Simulation summary

When a Zn atom (bonded to 4 O; to 5 O without the defect; 2.41 Å from the defect) at an O vacancy holding one H (charge +1; as H on metal; the missing O was bonded to 1 In, 1 Ga and 2 Zn; nearest metals Ga at 2.0 Å, Zn at 2.2 Å, Zn at 2.4 Å, In at 3.0 Å and Ga at 3.1 Å) in a-InGaZnO4 is calculated with HSE06 on r²SCAN geometries (remark: such values missed their lab check; a learned potential made the glass), the C_Q(⁶⁷Zn) is 29.0 MHz.